Simulation summary

Calculations on CdZn4Se5 [I-4m2] with DFT (r2SCAN) yield an electron effective mass of 0.12 m₀.